DFT results

Calculations on Ta₄FeP (tantalum iron phosphide) (P4/mcc, #124) with DFT (r2SCAN) yield a field gradient Vzz (P) of 6.82 ×10²¹ V/m² and a field gradient's asymmetry (P) of 0.00.

Calculations on Cs₂RuBr₆ (cesium ruthenium bromide) (Fm3̄m, #225) with r²SCAN+rVV10 yield a nearest neighbours (Ru–Br) of 2.50 Å and a nearest neighbours (Cs–Br) of 3.74 Å.

With r²SCAN+rVV10, we obtain for Y₆ZnSb₂ (yttrium zinc antimonide) (P6̄2m, #189) a volume of 27.7 Å³/atom.

With r²SCAN+rVV10, we obtain for Cs₅Sb₈ (cesium antimonide) (P2₁/c, #14) a formation energy of -0.50 eV/atom.

With r²SCAN+rVV10, we obtain for Ba2PdBi6 (P-3m1) an electrons per atom (filled shells, Bi 6p) of 3.5 and a band centre from the Fermi level (filled shells, Bi 6p) of -2.58 eV.

Calculations on BiGaF₆ (bismuth gallium fluoride) (R3̄, #148) with r²SCAN shifted to the HSE06 gap with spin–orbit coupling yield an onset of direct absorption at 1 per μm of 5.96 eV, a computed onset above band gap of 0.26 eV, an onset of direct absorption at 10 per μm of 5.96 eV, a direct absorption at 589 nm of 0.00 per μm and an efficiency of an ideal solar cell 0.5 μm thick by direct absorption of 0.0 %.

Calculations on Sc₃SnTe₂ (scandium tin telluride) (C2/m, #12) with r²SCAN+rVV10 yield an interband ε2 (3 eV) of 9.0 and an interband ε2 (5 eV) of 8.2.

With DFT (r2SCAN), we obtain for Mg4ZrAu5 (P4/mmm) an absorption of a small sphere in water (400 to 700 nm) of 16 μm²/μm³ and an absorption of a small sphere in water (700 to 1350 nm) of 3.0 μm²/μm³.

With r²SCAN+U, we obtain for Rb₂PuSi₃O₉ (P6₃/m, #176) a site moments (Pu) of 3.57 μB.

Calculations on the Mn-Ru-Pt-Zn compound MnRuPtZn (F4̄3m, #216) with DFT (r2SCAN) yield a states at the Fermi level per eV per atom of its element (Mn 3d) of 0.47, a states at the Fermi level per eV per atom of its element (Ru 4d) of 1.30, a states at the Fermi level per eV per atom of its element (Pt 5d) of 0.30 and a states at the Fermi level per eV per atom of its element (Zn 3d) of 0.021.

Calculations on Li₄CrOsO₆ (lithium chromium osmium oxide) (C2, #5) with r²SCAN+U yield an electron effective mass of 7.60 m_e.

With DFT (r2SCAN), we obtain for the Mg-Rh-Ga compound Mg₆RhGa₁₂ (R3̄, #148) a field gradient Vzz (Mg) of -0.59 ×10²¹ V/m², a field gradient's asymmetry (Mg) of 0.96, a quadrupole coupling size (Mg) of 2.83 MHz, a highest NQR line (Mg) of 0.754 MHz, a field gradient Vzz (Rh) of 0.95 ×10²¹ V/m² and a field gradient's asymmetry (Rh) of 0.00.

Calculations on Mn4GaAl3 (Pmmm) with DFT (r2SCAN) yield a shear modulus of 77.2 GPa, a Young's modulus of 184 GPa, a Poisson ratio of 0.19, a density of 5.51 g/cm³, a hydrostatic bulk modulus of 96.6 GPa and a universal anisotropy index of 1.2.

With DFT (r2SCAN), we obtain for Sr2Mg3Cu2 (C2/m) a formation energy of -0.06 eV/atom.

Calculations on TlHSeO₃ (P1̄, #2) with DFT (r2SCAN) yield a formation energy of -0.91 eV/atom.

Calculations on Sc2PdAl (P4/mmm) with DFT (r2SCAN) yield an electrons per atom (filled shells, Sc 3d) of 1.8, a band centre from the Fermi level (filled shells, Sc 3d) of -2.11 eV, an electrons per atom (filled shells, Pd 4d) of 9.3, a band centre from the Fermi level (filled shells, Pd 4d) of -3.72 eV, an electrons per atom (filled shells, Al 3p) of 2.5 and a band centre from the Fermi level (filled shells, Al 3p) of -2.56 eV.

Calculations on the La-Mg compound LaMg₂ (P6₃/mmc, #194) with DFT (r2SCAN) yield a bulk modulus of 36 GPa.

Calculations on Tm₂Ru₂O₇ (thulium ruthenium oxide) (Fd3̄m, #227) with DFT (r2SCAN) yield a net moment without 4f moments of 0.00 μB per formula unit.

Calculations on the Co-Pt compound Co₈Pt₃ (C2/m, #12) with r²SCAN with spin–orbit coupling yield a magnetic anisotropy constant of 1.67 MJ/m³, a magnetic anisotropy energy of 0.18 meV per magnetic atom, a magnetic anisotropy field of 3.0 T, a magnetic hardness parameter of 1.02, a bound on the energy product of 402 kJ/m³ and a spin magnetisation of 1.42 T.

Calculations on RbReO₂F₄ (P4̄2₁m, #113) with r²SCAN+rVV10 yield a nearest neighbours (Re–O) of 1.69 Å, a nearest neighbours (Re–F) of 1.87 Å and a nearest neighbours (Rb–F) of 2.68 Å.

With DFT (r2SCAN), we obtain for the Ba-Zn-Ga compound Ba₂Zn₄Ga (P2₁/m, #11) a mean Bader basin volume (Ba) of 29.7 Å³, a mean Bader basin volume (Zn) of 22.4 Å³ and a mean Bader basin volume (Ga) of 30.0 Å³.

Calculations on the Co-Rh-Ir compound CoRh₁₂Ir₃ (P4/mmm, #123) with DFT (r2SCAN) yield a largest spin moment within a sphere of 2.19 μB.

Calculations on the 119Sn Mössbauer spectrum of BaZn2SnGe (I4mm) with DFT (r2SCAN) yield an isomer shift against CaSnO3 or SnO2 (Sn) of 1.86 mm/s, a quadrupole splitting (Sn) of -0.91 mm/s, a field gradient Vzz (Sn) of 11.0 ×10²¹ V/m² and a field gradient's asymmetry (Sn) of 0.00.

Calculations on Pd₂PtSi (palladium platinum silicide) (Fmmm, #69) with DFT (r2SCAN) yield a colour CIELAB (L*) of 81, a colour CIELAB (a*) of -1, a colour CIELAB (b*) of 5 and a colour CIELAB (C*) of 5.